Computed values

DFT (LDA) run on Sc₃ZnO (Pm3̄m, #221), neutral interstitial Ar atom, 40-atom cell, from the pure elements (remark: doubtful: it includes the strain energy of another functional's geometry) finished: E_f = 4.90 eV
DFT (r2SCAN) run on Ta₄VMo(101) slab (P4/mmm, #123), 12.1 Å film finished: surface energy γ = 3.03 J/m2
vdW-DF-cx run on inverse Heusler Mn₂CoSb(110) slab, 6.3 Å film (remark: doubtful) finished: work function = 4.48 eV
DFT (r2SCAN) run on Y₂RhGa₃ (P6₃/mmc, #194) finished: a-axis length = 5.488 Å, lattice parameter c = 8.589 Å, mass per unit volume = 7.263 g/cc, nearest-neighbor distance averaged over all atoms = 2.789 Å, minimum nearest-neighbour distance = 2.656 Å
PBEsol+DMFT run on Bi₂CuO₄ (P4/ncc, #130) (remark: not the ground state) finished: long-time d-shell moment in the paramagnet (maximum over sites) = 0.808 Bohr magnetons, maximum short-time (τ = 0) d-shell moment = 0.926 Bohr magnetons
vdW-DF3-opt1 run on CsZnAs(112̄0) slab (P6̄m2, #187), 10.6 Å film finished: EA = 2.51 eV
DFT (r2SCAN) run on MoNi7 (P-6m2) finished: near-Fermi-level density of states (DOS, window half-width ≈ 0.4 eV) = 1.381 states/eV per atom
HISS run on Ge₃Si(110) slab (I4̄2d, #122), 4.0 Å film, hydrogen-capped finished: calculated band gap = 3.12 eV
PET-MAD-S 1.6 (machine-learned potential) run on LiPdH (P4/mmm) finished: cell volume per atom = 10.1 Å3/atom
MACE-MPA-0 (machine-learned potential) run on NbW₃Se₈ (Imm2, #44), Sb-for-W substitution (site 1 of 2), 1 in 6 (remark: doubtful: it includes the strain energy of another functional's geometry) finished: substitutional energy = 2.93 eV
hybrid DFT (HSE06) run on Mg₄Pd₂GaAl (P6̄m2, #187), Pt-for-Pd substitution (next to 3 Al and 8 Mg), 1 in 8 (remark: doubtful) finished: near-Fermi-level density of states (DOS, window half-width ≈ 0.4 eV) = 0.232 states/eV per atom
DFT (LDA) run on pyrite-type GeN₂, F-for-N substitution, 1 in 16 (remark: doubtful: it includes the strain energy of another functional's geometry) finished: substitutional energy = -0.45 eV
HISS run on LaGdCd₆ (P6̄m2, #187) finished: total magnetic moment per atom = 0.93 μB/atom
DFT (PBEsol) run on As₂O₃, neutral missing O atom (site 1 of 3) in a sheet, 20-atom cell finished: EA = 2.63 eV
PBEsol+DMFT run on Ta₃TiC₄(100) slab (I4/mmm, #139), 4.4 Å film finished: calculated band gap = 0.00 eV
DFT (r2SCAN) run on Hf4Ni3P8 (P-4m2), Te substituting for P (site 3 of 4), 6.25% Te finished: a-axis length = 3.586 Å, lattice parameter c = 17.73 Å, ⟨d_NN⟩ (dopant site, 2-fold coordination) = 2.458 Å, ΔV/V (per-atom volumes) = 2.884 %
BEEF-vdW run on MgCd5STe5 (P3m1), neutral Cd-on-Te antisite (site 1 of 5), 36-atom cell (remark: doubtful: the moment doesn't fit the electron count, so bands are partly filled on this k-mesh) finished: net spin magnetic moment per cell = 0.666 Bohr magnetons, highest spin magnetic moment among all atomic sites = 0.067 Bohr magnetons
SCAN+rVV10 run on NbW₃Mo₈ (Cmmm, #65), vanadium-for-Mo substitution (next to 6 Mo and 2 Nb), 4.17% V (remark: doubtful) finished: near-Fermi-level density of states (DOS, window half-width ≈ 0.4 eV) = 0.473 states/eV per atom
DFT (r2SCAN) run on Zr₅Pb₃As (P6₃/mcm, #193), Sb-for-As substitution, 1 in 4 finished: near-Fermi-level density of states (DOS, window half-width ≈ 0.4 eV) = 0.485 states/eV per atom
DFT (r2SCAN) run on gamma-Nb₄N₃ (I4/mmm, #139), Se-for-N substitution (site 1 of 2), 1 in 15 finished: near-Fermi-level density of states (DOS, window half-width ≈ 0.4 eV) = 0.395 states/eV per atom
hybrid DFT (HSE06) run on CuPN₂ (I4̄2d, #122), Cl-for-N substitution, 1 in 16 finished: calculated maximum gap around the Fermi energy = 1.914 eV, calculated gap between the highest occupied and lowest unoccupied levels = 1.914 eV
r²SCAN+D4 run on CuInSiTe₄ (I4̄, #82), Zn-for-Cu substitution, 1 in 5 (remark: doubtful) finished: substitutional energy = 0.27 eV
DFT (PBEsol) run on NiAgF₂(112̄0) slab (R3̄m, #166), 5.8 Å film finished: total magnetic moment per atom = 0.46 μB/atom
DFT (PBEsol) run on InAlPAs (I2₁2₁2₁, #24), neutral interstitial F atom, 32-atom cell, from the pure elements finished: E_f = -2.13 eV